Compound  System  Functional  Remark  ΔrE for separately adsorbed species [eV]
reaction Co(EtCp)2* → Co(cyclo[C(CHCH3)CHCHCHCH])(EtCp)* + H* on Co/Si-terminated CoSi2(110)  -  RPBE//rev-vdW-DF2  this method puts whole depositions too far uphill  1.45
CH3CO(a) → CH3C(a) + O(a) on the Ir(100) facet  -  rev-vdW-DF2  not checked against measurements  -0.10
elementary step HCOOH* → HCO* + OH* over Rh(211) in the presence of 9.4 preadsorbed CO species per nm²  1.07 nm² surface supercell  r²SCAN+rVV10//rev-vdW-DF2  not checked against measurements; the slab's lower magnetic state isn't used  0.33
reaction Al(CH3CH(CH2)CH3)2(CH3)* → Al(CH3CH(CH2)CH3)(CH3)* + CH3CH(CH2)CH3* on Al-terminated D023-ZrAl3(110)  -  optB88-vdW//rev-vdW-DF2  this method puts whole depositions too far uphill  -0.11